Simulation summary

When rhombohedral Ga₃Al₅P₇As [R3m] is calculated with MACE-MPA-0 (machine-learned potential), the isotropic shear modulus μ (Hill approximation) is 41.84 GPa, the Young's modulus E in the Hill approximation is 108.5 GPa, the elastic modulus C11 is 154.5 GPa, the elastic modulus C12 is 62.51 GPa, the elastic modulus C13 is 50.47 GPa and the elastic modulus C33 is 162.5 GPa. When tetragonal HfZrIr₂Co₂Pb₂ [P-4m2] is calculated with MACE-MPA-0 (machine-learned potential), the isotropic shear modulus μ (Hill approximation) is 43.31 GPa, the Young's modulus E in the Hill approximation is 120.0 GPa, the elastic modulus C11 is 232.9 GPa, the elastic modulus C12 is 112.1 GPa, the elastic modulus C13 is 168.1 GPa and the elastic modulus C33 is 219.8 GPa. When RbCdBiBr6 [P312] is calculated with r²SCAN, the isotropic shear modulus μ (Hill approximation) is 4.73 GPa, the Young's modulus E in the Hill approximation is 12.61 GPa, the elastic modulus C11 is 27.05 GPa, the elastic modulus C12 is 15.03 GPa and the elastic modulus C13 is 9.68 GPa. When Ag2HgSiSeTe3 [P1] is calculated with MACE-MPA-0 (machine-learned potential), the isotropic shear modulus μ (Hill approximation) is 7.10 GPa, the Young's modulus E in the Hill approximation is 18.83 GPa, the highest Gamma-point phonon wavenumber of the calculated cell is 347.2 cm-1, the energy difference ΔE with respect to the Cm arrangement having 67% dissimilar-atom pairs is 72.33 meV atom⁻¹, the Voigt-Reuss-Hill Poisson ratio ν_VRH is 0.326 and the polycrystalline longitudinal sound velocity is 2.156 km/s. When orthorhombic PbZn₂O₃ [Immm] is calculated with PBEsol, the isotropic shear modulus μ (Hill approximation) is 47.41 GPa, the Young's modulus E in the Hill approximation is 127.5 GPa, the Voigt-Reuss-Hill Poisson ratio ν_VRH is 0.344, the polycrystalline longitudinal sound velocity is 4.827 km/s and the transverse sound velocity vt of the polycrystalline aggregate is 2.352 km/s. In experiments on CdS (hexagonal, P63mc), the shear modulus is 15 GPa (polycrystal, 293 K) and the Young's modulus is 42 GPa (293 K, polycrystal average from single-crystal data). We ran PET-OMat-S (machine-learned potential) on rhombohedral CdS [R3m] and found that its isotropic shear modulus μ (Hill approximation) is 17.89 GPa, its Young's modulus E in the Hill approximation is 48.28 GPa, its elastic modulus C11 is 79.03 GPa, its elastic modulus C12 is 43.69 GPa, its elastic modulus C13 is 36.93 GPa and its elastic modulus C33 is 87.14 GPa. We ran PET-MAD-S 1.6 (machine-learned potential) on tetragonal TaW₂Mo₃ [I4/mmm] and found that its isotropic shear modulus μ (Hill approximation) is 96.87 GPa, its Young's modulus E in the Hill approximation is 252.0 GPa, its elastic modulus C11 is 338.7 GPa, its elastic modulus C12 is 147.8 GPa, its elastic modulus C13 is 145.7 GPa and its elastic modulus C33 is 341.0 GPa. When trigonal Ga₂Al₄As₅P [P3m1] is calculated with PET-OMat-S (machine-learned potential), the isotropic shear modulus μ (Hill approximation) is 40.25 GPa, the Young's modulus E in the Hill approximation is 100.3 GPa, the elastic modulus C11 is 124.1 GPa, the elastic modulus C12 is 43.39 GPa, the elastic modulus C13 is 28.70 GPa and the elastic modulus C33 is 142.1 GPa.